DFT results

Q: What does r²SCANh give for CdS3SeZn3 in Amm2 (remark: doubtful: it includes the strain energy of another functional's geometry)?
A: The mixing energy relative to Zn4S3Se and Cd4S3Se in the Amm2 structure is 35.51 meV atom⁻¹.